Within r²SCAN, monoclinic ordered MgHfPt<sub>2</sub>Sb<sub>0.5</sub>As<sub>1.5</sub> (#5) (-2.4% biaxial strain in (001), no Poisson relaxation) (remark: doubtful: the gap is so narrow that the bands may be crossed or inverted) is found to have a theoretical smallest direct gap of 0.068 eV.

Within PBEsol, hexagonal YRu<sub>3</sub>Ni<sub>2</sub> (#191) (using the YFe<sub>3</sub>Ni<sub>2</sub> cell parameters) (remark: doubtful) is found to have a density of states within about 0.2 eV of the Fermi level of 0.849 states/eV per atom.

tetragonal Hf<sub>8</sub>Si (#139) was studied in MACE-MPA-0 (machine-learned potential), where its elastic constant C44 equals 59.90 GPa, its Poisson's ratio (Hill average) equals 0.363, its longitudinal speed of sound in a polycrystal equals 3.641 km/s, its transverse speed of sound in a polycrystal equals 1.690 km/s and its elastic Debye temperature equals 205.7 K.

Within SCAN+rVV10, MnAl2Ge (Cmcm) (-3% biaxial strain in the (010) plane) is found to have a density of states within about 0.2 eV of the Fermi level of 0.225 states/eV per atom, a spin polarisation near the Fermi level of 42.18 % and a largest spin moment on one atom of 1.146 μB.

Within PBEsol, Mg2Y3Al (P-3m1) is found to have a volume of 25 Å³/atom.

α-V<sub>3</sub>S was studied in HSE06, where its density of states within about 0.4 eV of the Fermi level equals 0.503 states/eV per atom.

orthorhombic BeHgPbSe<sub>4</sub> (#39) was studied in r²SCAN, where its volume equals 27 Å³/atom.

Within r²SCAN, monoclinic AuZn<sub>5</sub> (#11) is found to have a volume of 15 Å³/atom.

Within HSEsol, gamma-MoNi<sub>3</sub> (+2.4% biaxial strain in (001), no Poisson relaxation) is found to have a density of states within about 0.2 eV of the Fermi level of 0.462 states/eV per atom, an energy relative to the unstrained cell of 23.48 meV/atom and a mean in-plane stress, positive in tension of 13.38 GPa.

AgVO3 (R-3) was studied in r2SCANh, where its theoretical smallest direct gap equals 2.433 eV.

Au2In3Sb2 (Fmm2) (at 2 GPa) was studied in PET-OMat-S (machine-learned potential), where its volume equals 23 Å³/atom.

tetragonal Pb<sub>3</sub>In<sub>2</sub>O<sub>5</sub>Se (#123) (using the Ba<sub>3</sub>In<sub>2</sub>O<sub>5</sub>Se cell parameters) was studied in HSE06, where its theoretical band gap equals 0.7 eV.